* (NH2 + H)/Si(100)-(2×1) with one pair on every dimer and all pairs oriented alike along the row, band of the C-H stretch of CH2 bonded to C and N (the higher in wavenumber of 2 such; 3 modes per cell) at the reacting site after the step N-H* + Hf(NEtMe)4 → N-Hf(NEtMe)3* + HNEtMe, in-plane cell area of 1.2 nm²: PBEsol (remark: the product may have lower forms) harmonic wavenumber (intensity-weighted mean) 2928 cm-1
* GaP, Si atom occupying a Ga lattice site complexed with a Mg atom occupying a Ga lattice site, charge 0, Cs symmetry, local vibrational mode: the 4th highest of 4 found about its light atoms, in a phonon gap: r²SCAN (remark: its lab check passed, but had no case like this) harmonic wavenumber 273 cm-1, harmonic wavenumber (³⁰Si in place of ²⁸Si at the defect's Si) 272 cm-1
* bare Mo(110) surface, band of the C-C stretch of CH bonded to two C and Mo (mixed with the bend of CH bonded to two C and two Mo; the highest in wavenumber of 3 such; 2 modes per cell) at the reacting site after the step aniline → NHPh* + H* (aniline dissociates at a bond to H), in-plane cell area of 1.1 nm²: rev-vdW-DF2 (remark: such values missed their lab check in r2SCAN+rVV10; the product may have lower forms) harmonic wavenumber (intensity-weighted mean) 1393 cm-1
* GaAs, Zn atom occupying a Ga lattice site complexed with a Si atom occupying a Ga lattice site, charge 0, Cs symmetry, local vibrational mode: the 2nd highest of 3: HSE06 at r²SCAN's lattice harmonic wavenumber (64-site cell, one k-point) 384 cm-1
* Q³ α-cristobalite SiO2(101) surface (4.9 SiOH nm⁻²), band of the Sn-O stretch of OH bonded to Sn (the lower in wavenumber of 2 such; one mode per cell) at the reacting site before the step Sn-O-H* + HfCl4 → Sn-O-HfCl3* + HCl (earlier: SnCl4 binds at O-H and loses Cl as HCl, then H2O replaces the grafted group's Cl with OH, releasing HCl (three times)), in-plane cell area of 1.6 nm²: r²SCAN+rVV10 (remark: such values missed their lab check in r2SCAN+rVV10) harmonic wavenumber 551 cm-1
* InP, interstitial H complexed with a N atom occupying a P lattice site, charge +1, C3v symmetry, local vibrational mode: the 2nd highest of 4, a bend or wag of H across its bond to N, 2-fold degenerate: RPBE at r²SCAN's lattice harmonic wavenumber (64-site cell, one k-point) 792 cm-1
* β-Si3N4(10-10) with surface densities of 4.5 nm⁻² for NH2 and 4.5 nm⁻² for NH, band of the bend of NH bonded to two Si (5 modes per cell) at the reacting site before the step N-H* + HfCl4 → N-HfCl3* + HCl, in-plane cell area of 1.3 nm²: PBEsol (remark: such values missed their lab check in r2SCAN+rVV10) harmonic wavenumber (intensity-weighted mean) 1134 cm-1
* bare wurtzite ZnO(10-10), band of the Zn-O stretch of O bonded to Mo and Zn (mixed with the Zn-O stretch of O bonded to Mo and three Zn; one mode per cell) at the reacting site after the step MoO2Cl2 → MoO2Cl* + Cl*, 1.3 nm² cell: rev-vdW-DF2 (remark: such values missed their lab check in r2SCAN+rVV10; the product may have lower forms) harmonic wavenumber 441 cm-1
* GaN, N vacancy defect complexed with a P atom occupying a N lattice site, charge +1, C1 symmetry, local vibrational mode: the highest of 3, in a phonon gap: r²SCAN (remark: its lab check passed, but had no case like this) harmonic wavenumber 476 cm-1
* Ru(0001) + 1/4 ML O (hcp hollows, 2×2), band of the up-and-down vibration of H bonded to three Ru (2 modes per cell) at the reacting site after the step H2 → H* + H* (H2 dissociates at a bond to H), in-plane cell area of 1.0 nm²: r²SCAN+rVV10 (remark: such values missed their lab check in r2SCAN+rVV10; the product may have lower forms) harmonic wavenumber (intensity-weighted mean) 1190 cm-1, harmonic wavenumber with D in place of H 842 cm-1
* o-HfO2 (Pca2_1, #29), Zr atom occupying a Hf lattice site complexed with a N atom occupying an O lattice site, charge +1, at a 3-fold site of O, C1 symmetry, local vibrational mode: the only one: RPBE at r²SCAN's lattice (remark: its lab check passed, but had no case like this; the structure may be metastable in r2SCAN; may lie within the host's longitudinal optical band) harmonic wavenumber 786 cm-1
* Ge, Sn substitutional complexed with a N substitutional, at the measured lattice, charge 0, C3v symmetry, local vibrational mode: the highest of 2: PBEsol harmonic wavenumber (64-site cell, one k-point) 410 cm-1
* h-BN (P63/mmc), C on B's site next to C on N's site, at the measured lattice, charge 0, C2v symmetry, local vibrational mode: the only one, shared by the defect's C and C: HSE06 (remark: may lie within the host's longitudinal optical band) harmonic wavenumber 1606 cm-1
* a-InGaZnO4 (6.9 OH/nm²), band of the bend of OH bonded to two Zn (mixed with the bend of OH bonded to Ga and In; the lower in wavenumber of 2 such; one mode per cell) at the reacting site before the step O-SiH2(NEt2)* + H2O → O-SiH2(OH)* + HNEt2 (earlier: SiH2(NEt2)2 binds at O-H and loses NEt2 as HNEt2), in-plane cell area of 1.2 nm²: r²SCAN+rVV10 (remark: such values missed their lab check in r2SCAN+rVV10; one small patch, and a learned potential made the glass) harmonic wavenumber 702 cm-1, harmonic wavenumber with D in place of H 517 cm-1
* α-quartz GeO2, Si atom occupying a Ge lattice site complexed with a Si atom occupying a Ge lattice site, charge 0, C1 symmetry, local vibrational mode: the highest of 16: RPBE at r²SCAN's lattice (remark: its lab check passed, but had no case like this) harmonic wavenumber 1043 cm-1
* 4H-SiC (P63mc), Ti on Si's site next to interstitial N, 4H polytype, charge +2, Cs symmetry, local vibrational mode: the only one, mainly a stretch of C-N: HSE06 at r²SCAN's lattice harmonic wavenumber 1629 cm-1
* bare Ir(111) surface, band of the symmetric Si-C stretch of CH3 bonded to Si (one mode per cell) at the reacting site before the step SiMe3* → SiMe2* + Me* (earlier: SiMe3(NMe2) dissociates at its bond to NMe2), in-plane cell area of 1.0 nm²: r²SCAN+rVV10 (remark: such values missed their lab check in r2SCAN+rVV10) harmonic wavenumber 617 cm-1, harmonic wavenumber with D in place of H 554 cm-1
* AlN(10-10) passivated with one NH2 group on every outermost Al and one H atom on every outermost N, band of the N-H stretch of hydrogen-bonded NH bonded to three Al (one mode per cell) at the reacting site before the step N-H* + N-Hf(NH2)3* → (N)2Hf(NH2)2* + NH3 (earlier: HfCl4 binds at N-H and loses Cl as HCl, then NH3 replaces the grafted group's Cl with NH2, releasing HCl (three times)), in-plane cell area of 0.9 nm²: PBEsol (remark: another conformer than in r2SCAN+rVV10) harmonic wavenumber 2942 cm-1
* monoclinic ZrO2, Ga atom occupying a Zr lattice site complexed with a C atom occupying an O lattice site, charge +3, at a 3-fold site of O, C1 symmetry, local vibrational mode: the 3rd highest of 3, mainly a stretch of Ga-C: r²SCAN (remark: its lab check passed, but had no case like this; may lie within the host's longitudinal optical band) harmonic wavenumber 828 cm-1, harmonic wavenumber (¹³C in place of ¹²C at the defect's C) 819 cm-1